- (110)-oriented bcc lithium metal surface, 12.1 Å thick film: BLYP density of states within about 0.2 eV of the Fermi energy 0.516 states/eV per atom
- trigonal CGe3 (P3m1): DFT-PBEsol density of states within about 0.2 eV of the Fermi energy 0.212 states/eV per atom, ⟨vF⟩ 4.780 10⁵ m/s
- (001)-oriented monoclinic GeSiTi surface (C2/c), 4.4 Å thick film: DFT-PBE density of states within about 0.2 eV of the Fermi energy 0.754 states/eV per atom
- (100)-oriented orthorhombic AlSi2Y2 surface (Immm), 4.1 Å thick film: DFT-PBE (remark: doubtful) density of states within about 0.2 eV of the Fermi energy 0.475 states/eV per atom
- Cr2TiS4 (C2/m), (001) surface, 15.8 Å film: DFT-PBEsol density of states within about 0.2 eV of the Fermi energy 0.638 states/eV per atom, spin polarisation near the Fermi level 21.88 %, maximum spin magnetic moment on a single atom 2.397 Bohr magnetons
- (11-20)-oriented trigonal As2AuCo surface (P-3m1), 5.8 Å thick film: DFT-PBE density of states within about 0.2 eV of the Fermi energy 0.848 states/eV per atom
- (100)-oriented monoclinic CoGeNiSi surface (P21), 9.1 Å thick film: WC density of states within about 0.2 eV of the Fermi energy 0.537 states/eV per atom
- (111)-oriented cubic CoH6Sr2 surface (Fm-3m), 4.3 Å thick film: DFT-PBE density of states within about 0.2 eV of the Fermi energy 0.430 states/eV per atom
- HfTiSi4 (F222), (110) surface, 6.4 Å film: DFT-PBE density of states within about 0.2 eV of the Fermi energy 0.457 states/eV per atom
- GePt2Si, (100) surface slab, ca. 7 Å thick, in the ordered crystal's own setting, outermost Ge sites occupied by Ti: r²SCAN+SOC density of states within about 0.2 eV of the Fermi energy 0.378 states/eV per atom
- trigonal Al2Co (P-3m1): AM05 density of states within about 0.2 eV of the Fermi energy 0.636 states/eV per atom, ⟨vF⟩ 4.433 10⁵ m/s, spin polarisation near the Fermi level -1.91 %, maximum spin magnetic moment on a single atom 0.373 Bohr magnetons
- (100)-oriented orthorhombic GePdPtSi surface (Pmn21), 5.4 Å thick film: DFT (LDA) density of states within about 0.2 eV of the Fermi energy 0.489 states/eV per atom